Relaxed structures from a DFT study of the etch step (*O)Si(CH3)3 + HF(g) + NH3(g) → *OH + NH3(g) + SiF(CH3)3(g) (HF breaking the last Si-O back bond, with NH3 as the proton's relay) on α-cristobalite SiO2(101) with 2.4 OSiMe3 and 2.4 OH per nm²

They can include metastable forms and reference structures, such as a clean host or a free molecule. Learned potentials proposed many of the starting structures, and made any amorphous part.

A slab (C12FH52NO64Si36), relaxed in r2SCAN+rVV10 with the first 40 atoms held:
166
Lattice="12.8567 0 0 -2.0524 12.6918 0 0 0 27.5" pbc="T T F"
H 7.08 2.814 6
H 3.353 5.987 6
H -0.375 9.16 6
H 8.755 12.333 6
H 1.73 0.184 6.474
H 10.859 3.357 6.474
H 7.132 6.53 6.474
H 3.405 9.703 6.474
O 5.86 1.102 7.332
O 2.133 4.275 7.332
O 11.262 7.448 7.332
O 7.535 10.621 7.332
Si 6.589 2.542 7.355
Si 2.862 5.715 7.355
Si -0.866 8.888 7.355
Si 8.264 12.061 7.355
Si 2.254 0.295 7.843
O 9.267 0.518 7.773
Si 11.383 3.467 7.843
O 5.539 3.691 7.773
Si 7.656 6.64 7.843
O 1.812 6.864 7.773
Si 3.929 9.813 7.843
O 10.941 10.037 7.773
O 0 2.816 7.898
O 9.129 5.989 7.898
O 5.402 9.162 7.898
O 1.675 12.335 7.898
Si 5.232 0.017 8.345
O 2.383 1.84 8.29
Si 1.505 3.19 8.345
O 11.512 5.013 8.29
Si 10.634 6.363 8.345
O 7.785 8.186 8.29
Si 6.907 9.536 8.345
O 4.058 11.358 8.29
O 7.806 2.577 8.414
O 4.078 5.75 8.414
O 0.351 8.923 8.414
O 9.481 12.096 8.414
Si 9.104 1.724 8.831
Si 5.376 4.89 8.846
Si 1.65 8.067 8.847
O 10.412 2.671 8.866
O 6.682 5.841 8.865
O 2.955 9.02 8.865
Si 10.775 11.236 8.85
O -0.772 12.186 8.867
O 5.282 0.633 9.836
O 1.548 3.806 9.843
O 10.689 6.987 9.837
O 6.919 10.151 9.851
O 8.872 1.13 10.305
O 5.17 4.273 10.323
O 1.454 7.492 10.34
O 10.546 10.65 10.338
O 0.46 1.888 11.242
O 9.541 5.084 11.196
O 5.842 8.238 11.245
O 2.086 11.416 11.226
Si 4.81 0.196 11.311
Si 1.103 3.37 11.332
Si 10.22 6.549 11.319
Si 6.479 9.717 11.35
O 11.072 0.575 11.659
Si 9.585 1.186 11.746
O -0.156 10.101 11.743
O 3.699 1.233 11.849
O 7.339 3.733 11.759
Si 5.834 4.322 11.795
O 3.608 6.942 11.785
Si 2.112 7.529 11.817
Si -1.661 10.682 11.817
O -0.008 4.391 11.905
O 9.124 7.595 11.872
O 5.392 10.759 11.955
O 6.057 0.234 12.331
Si 12.537 0.9 12.263
O 9.687 2.699 12.314
O 2.357 3.415 12.347
Si 8.841 4.076 12.252
O 5.912 5.838 12.345
O 11.47 6.557 12.339
Si 5.11 7.253 12.311
Si 1.332 10.428 12.264
O 2.143 9.044 12.407
O 7.744 9.762 12.354
O -1.568 12.196 12.392
O 8.687 0.294 12.733
Si 3.603 2.51 12.84
O 4.949 3.401 12.782
O 1.213 6.606 12.777
O 10.32 9.77 12.814
Si 5.292 12.099 12.85
Si -0.118 5.697 12.859
Si 8.98 8.861 12.873
O 12.461 1.542 13.749
O 5.18 7.98 13.731
H 12.139 2.444 13.842
O 8.894 4.696 13.75
O 1.318 11.102 13.757
H 0.981 12.002 13.841
H 8.347 5.465 13.941
O 3.369 1.942 14.327
H 7.656 2.322 14.408
O -0.299 5.223 14.384
O 8.754 8.333 14.367
O 5.133 11.833 14.444
H 4.608 7.711 14.512
H 0.035 8.2 14.781
H 6.622 6.198 14.937
H 11.137 8.023 14.872
H 6.063 1.879 15.012
H 6.2 9.691 15.111
H 7.993 12.017 15.124
H 10.033 1.079 15.209
H 3.442 4.936 15.214
H 2.323 10.169 15.151
C 7.126 1.889 15.258
H 3.93 10.434 15.291
C -0.789 7.843 15.408
Si 7.765 0.182 15.638
H 0.751 3.253 15.562
C 9.633 0.175 15.673
H 4.959 4.155 15.66
F 3.703 7.567 15.683
H 3.387 8.725 15.697
N 3.147 9.918 15.699
Si -0.481 6.051 15.825
C 7.187 6.411 15.848
Si 7.964 8.106 15.807
Si 3.11 2.556 15.858
C 3.9 4.236 15.917
H 0.873 1.549 15.988
H 7.902 5.606 16.029
C 6.68 9.419 16.048
H 7.276 2.565 16.105
H 10.078 5.164 16.093
C 1.284 2.54 16.191
H -0.799 8.456 16.312
H 1.911 6.451 16.364
H 7.134 10.307 16.488
H 3.021 10.248 16.649
H 10.015 0.129 16.696
C 10.996 5.14 16.682
H 6.456 6.385 16.662
H 5.907 9.05 16.729
H 3.668 0.353 16.833
H 11.294 4.091 16.777
H 3.828 4.696 16.905
C 1.05 6.01 16.871
C 3.918 1.392 17.066
H 5.002 1.494 17.068
H 1.08 2.785 17.236
H 1.32 5.01 17.206
H 9.962 7.527 17.199
C 9.188 8.291 17.197
H 9.673 9.269 17.153
H 3.935 12.273 17.282
C 5.025 12.274 17.267
H 5.383 11.278 17.528
H 10.787 5.514 17.686
H 0.854 6.612 17.765
H 7.403 0.265 18.057
H 3.563 1.595 18.08
H 8.652 8.23 18.149

A slab (C12FH52NO64Si36), relaxed in r2SCAN+rVV10 with the first 40 atoms held:
166
Lattice="12.8567 0 0 -2.0524 12.6918 0 0 0 27.5" pbc="T T F"
H 7.08 2.814 6
H 3.353 5.987 6
H -0.375 9.16 6
H 8.755 12.333 6
H 1.73 0.184 6.474
H 10.859 3.357 6.474
H 7.132 6.53 6.474
H 3.405 9.703 6.474
O 5.86 1.102 7.332
O 2.133 4.275 7.332
O 11.262 7.448 7.332
O 7.535 10.621 7.332
Si 6.589 2.542 7.355
Si 2.862 5.715 7.355
Si -0.866 8.888 7.355
Si 8.264 12.061 7.355
Si 2.254 0.295 7.843
O 9.267 0.518 7.773
Si 11.383 3.467 7.843
O 5.539 3.691 7.773
Si 7.656 6.64 7.843
O 1.812 6.864 7.773
Si 3.929 9.813 7.843
O 10.941 10.037 7.773
O 0 2.816 7.898
O 9.129 5.989 7.898
O 5.402 9.162 7.898
O 1.675 12.335 7.898
Si 5.232 0.017 8.345
O 2.383 1.84 8.29
Si 1.505 3.19 8.345
O 11.512 5.013 8.29
Si 10.634 6.363 8.345
O 7.785 8.186 8.29
Si 6.907 9.536 8.345
O 4.058 11.358 8.29
O 7.806 2.577 8.414
O 4.078 5.75 8.414
O 0.351 8.923 8.414
O 9.481 12.096 8.414
Si 9.103 1.725 8.83
Si 5.375 4.89 8.847
Si 1.65 8.067 8.847
Si 10.775 11.236 8.85
O 10.412 2.67 8.866
O 6.682 5.841 8.865
O 2.955 9.02 8.864
O -0.772 12.185 8.867
O 5.281 0.633 9.836
O 1.547 3.806 9.843
O 10.69 6.985 9.837
O 6.921 10.152 9.85
O 8.871 1.131 10.305
O 5.17 4.273 10.323
O 1.458 7.492 10.34
O 10.544 10.649 10.337
O 0.474 1.882 11.247
O 9.553 5.074 11.195
O 5.851 8.232 11.242
O 2.091 11.414 11.23
Si 4.815 0.194 11.313
Si 1.109 3.367 11.334
Si 10.225 6.543 11.319
Si 6.484 9.712 11.349
O 11.079 0.578 11.646
Si 9.59 1.181 11.742
O -0.154 10.099 11.735
O 7.344 3.731 11.752
Si 5.839 4.32 11.793
O 3.615 6.944 11.785
Si 2.117 7.527 11.817
Si -1.66 10.676 11.815
O 3.707 1.23 11.858
O -0.004 4.383 11.913
O 9.125 7.583 11.874
O 5.395 10.75 11.958
O 6.068 0.232 12.326
Si 12.541 0.895 12.26
O 9.686 2.691 12.322
O 2.368 3.418 12.344
Si 8.845 4.071 12.251
O 5.918 5.835 12.345
O 11.476 6.554 12.337
Si 5.118 7.252 12.311
Si 1.333 10.425 12.262
O 2.143 9.042 12.409
O 7.751 9.757 12.35
O -1.57 12.189 12.395
O 8.7 0.279 12.728
Si 3.61 2.511 12.844
O 4.958 3.399 12.784
O 1.22 6.599 12.774
O 10.326 9.758 12.812
Si 5.3 12.093 12.847
Si -0.112 5.694 12.86
Si 8.983 8.852 12.871
O 12.455 1.535 13.747
O 8.891 4.696 13.747
O 5.191 7.976 13.731
H 12.129 2.436 13.838
O 1.31 11.1 13.756
H 0.97 11.999 13.836
H 8.342 5.465 13.931
O 3.37 1.948 14.332
H 7.601 2.292 14.358
O -0.294 5.227 14.387
O 8.753 8.326 14.366
O 5.136 11.833 14.442
H 4.594 7.713 14.5
H 0.053 8.199 14.78
H 11.154 8.032 14.867
H 6.612 6.186 14.961
H 10.034 1.021 15.119
H 6.042 1.881 15.067
H 6.256 9.742 15.096
H 2.322 10.199 15.136
H 3.453 4.939 15.239
C 7.118 1.888 15.25
H 3.936 10.432 15.279
H 7.993 11.961 15.253
C -0.775 7.85 15.407
Si 7.761 0.184 15.637
H 0.749 3.264 15.552
F 3.655 7.563 15.629
C 9.628 0.181 15.685
H 4.964 4.144 15.683
H 3.356 8.741 15.659
N 3.142 9.925 15.68
Si -0.476 6.057 15.827
Si 7.964 8.099 15.806
Si 3.104 2.557 15.863
C 3.905 4.23 15.938
C 7.197 6.4 15.859
H 0.862 1.559 15.979
H 7.918 5.597 16.024
C 6.667 9.403 16.045
H 7.324 2.586 16.068
H 10.083 5.169 16.085
C 1.276 2.548 16.184
H -0.784 8.466 16.308
H 1.917 6.445 16.371
H 5.845 8.996 16.64
H 3.023 10.241 16.635
H 7.092 10.256 16.575
H 9.996 0.264 16.712
C 10.997 5.15 16.681
H 6.486 6.371 16.69
H 3.663 0.342 16.811
H 11.296 4.102 16.783
H 3.835 4.683 16.929
C 1.053 6.009 16.877
C 3.895 1.379 17.071
H 4.978 1.492 17.105
H 9.66 9.285 17.149
H 1.067 2.794 17.228
H 1.315 5.008 17.215
H 9.975 7.546 17.189
C 9.19 8.299 17.193
H 3.921 12.27 17.263
C 5.011 12.273 17.262
H 5.368 11.277 17.525
H 10.78 5.529 17.681
H 0.859 6.614 17.77
H 7.377 0.264 18.057
H 3.51 1.557 18.079
H 8.659 8.227 18.147
